Simulation summary

With dielectric-dependent range-separated hybrid r2SCAN, we obtain for substitutional defect O_S in an unsupported 1T-PtS₂ sheet one monolayer thick (remark: such values missed their lab check) a (+/0) CTL above the VBM of 0.10 eV, a (+/0) CTL below the CBM of 3.06 eV and a Fermi-level position of the +1/0 charge-state transition, with the vacuum level as zero of -7.16 eV.

Calculations on a Rh dopant on a Zr site (Rh(Zr)) in ferroelectric orthorhombic zirconium(IV) oxide with DD-RSH-CAM (remark: less sure for a partly filled d or f shell) yield a (-/2-) CTL above the VBM of 4.06 eV, a (-/2-) CTL below the CBM of 2.41 eV, a (2-/3-) CTL above the VBM of 4.79 eV and a (2-/3-) CTL below the CBM of 1.68 eV.